HSE06 predicts that near-interface H interstitial in the m-HfO2(001)/a-SiO2 stack (in m-HfO2, 2.3 Å from interface 2, coordinated to 1 O for q = +1 and 2 Hf for q = -1) (remark: one site in one model; one charge is only metastable; its depth differs with its charge; this method missed its lab check; includes rebonding) has a vertical level above valence band of monoclinic HfO2 (charge 0 to +1) of 0.81 eV, a relaxation energy after the vertical transition (charge 0 to +1) of 5.62 eV and a mass-weighted displacement ΔQ between the charge states (+1/0) of 3.9 amu^½ Å.